1. GeSi3TaTi3 (#25), -1.2% biaxial strain in the (001) plane: PBEsol distance from Si to its farthest first-shell neighbor 2.954 Å, εzz (z normal to the (001) plane) 1.272 %
2. CsCl-type lithium auride (#221): LAK formation enthalpy -0.56 eV/atom
3. CaSSe (#9): LDA lowest zone-centre optic mode frequency (negative when imaginary) 67.91 cm^-1
4. TlInP2 (R3m), +2% biaxial strain in the (11-20) plane: PBE mean atomic volume 28.3 Å³ per atom
5. Al4As4Ga2NP (#21): SevenNet-0 (machine-learned potential) formation enthalpy -0.47 eV/atom
6. Ga2InO6Y (#146): revPBE theoretical minimum vertical band gap 2.273 eV
7. AlInSb2 (#156), P3m1 order with 33% unlike pairs: HSE06@PBE theoretical Eg 1.02 eV
8. Co3Ge2SiTi3 (#174): PBEsol mean atomic volume 13.0 Å³ per atom
9. BaO6SrZr2 (#123), +6.75% shear strain between [001] and [100]: PBEsol theoretical minimum vertical band gap 3.082 eV
10. ZnSe (zinc selenide), +3% biaxial strain in the (111) plane: PBE (remark: doubtful) ε(0) 11.7 [measured: unstrained ZnSe (F-43m): static permittivity 9.1 (clamped)]
11. CoCuTi2 (#123): r2SCAN formation enthalpy -0.16 eV/atom
12. PbSeSnTe (#123), +3.6% biaxial strain in the (001) plane, other dimensions held: PBE mean nearest-neighbour distance 3.151 Å, shortest center-to-vertex distance in the Sn coordination polyhedron 3.151 Å, distance from Sn to its farthest first-shell neighbor 3.283 Å
13. CSi2 (P-3m1): r2SCAN+rVV10 density of electronic states g(E) within roughly 0.2 eV on either side of the Fermi level 0.192 states/eV per atom
14. InLa2 (#194): r2SCAN density of electronic states g(E) within roughly 0.2 eV on either side of the Fermi level 1.372 states/eV per atom
15. SnGeS2, sheet: HSE06@PBE ionization energy 5.08 eV
16. Cd5SSe5Zn (#8), -1.2% uniaxial strain along [010]: PET-OMat-S (machine-learned potential) E_strain 0.644 meV per atom, uniaxial stress (+ tensile, − compressive) -0.600 GPa
17. BBaF4I (#216): revPBE electron effective mass m* 0.45 m_0
18. GeHfNZr (#160): PBEsol formation enthalpy -1.24 eV/atom
19. NiAs-type CuSn (#194), +0.75% uniaxial strain along [0001]: PBE (remark: doubtful) E_strain 0.457 meV per atom
20. Al2InGaO6 (P-3m1): PBEsol mean atomic volume 10.3 Å³ per atom
21. 4H-tin disulfide (#186), -1.6% biaxial strain in the (0001) plane: PBE+D3 mean atomic volume 22.8 Å³ per atom
22. GaN2Sc (#166): SevenNet-0 (machine-learned potential) elastic stiffness c44 86.04 GPa
23. alpha-mercury sulfide, -3% biaxial strain in the (0001) plane, other dimensions held: PBE+D3(BJ) mean nearest-neighbour distance 2.423 Å, shortest center-to-vertex distance in the Hg coordination polyhedron 2.423 Å, distance from Hg to its farthest first-shell neighbor 2.423 Å
24. TiSiO4 (Cmmm), -2.25% uniaxial strain along [100]: PBE distance from Ti to its farthest first-shell neighbor 2.010 Å, strain averaged over the two transverse directions 0.413 %